{"formula": "a-InGaZnO4 (cooling rate 3 K/ps)", "case": "O atom (neighbours Zn at 1.84 Å (which has 4 O), Ga at 1.88 Å (5 O), In at 2.14 Å (6 O); 2.32 Å from the defect) at an O vacancy (charge 0; the missing O was bonded to 1 In, 1 Ga and 2 Zn; nearest metals Ga at 1.6 Å, Zn at 1.9 Å, Zn at 2.5 Å, In at 2.5 Å and Ga at 3.5 Å), 1 eV broadening, energy scale calibrated to ZnO's measured peak", "xc": "r2SCAN with half a core hole", "remark": "such values missed their lab check; a learned potential made the glass", "photon energy at which the O K-edge absorption cross section first reaches 0.25 Mb [eV]": 531.25, "normalized first moment of the O K-edge XAS spectrum over 528–548 eV [eV]": 539.17, "oxygen K-edge absorption peak energy (1st of 3 peaks) [eV]": 534.7, "energy of the 2nd of 3 peaks in the O K-edge XANES [eV]": 537.7, "O K-edge absorption peak energy (3rd of 3 peaks) [eV]": 541.0}